Calculated properties

trigonal zinc silicon nitride (ZnSiN₂) in P3m1 was studied in PET-OMAD-S (machine-learned potential), where its elastic stiffness constant C44 equals 72.80 GPa, its VRH Poisson's ratio equals 0.279, its longitudinal acoustic velocity (polycrystalline average) equals 7.986 km/s, its speed of sound (shear waves, polycrystal) equals 4.420 km/s and its Debye temperature ΘD from the average sound velocity equals 670.4 K.